compound  case  functional  remark  surface reaction barrier starting from the adsorbed state [eV]
bare TiN(100)  reaction ZrCp(NMe2)3 → Zr(C5H5)(NMe2)2* + NMe2* (ZrCp(NMe2)3 = (cyclopentadienyl)tris(dimethylamido)zirconium) at a full inhibitor layer of butanethiol (bound by BuSH → C4H9S* + ½ H2; 5.6 per nm²), less one molecule per cell,, 1.78 nm² cell  r2SCAN+rVV10  not checked against measurements; from a constrained structure, not a true saddle; its electronic state is in doubt; the inhibitors move aside, over an unknown barrier; the reference layer relaxed to a lower form  5.40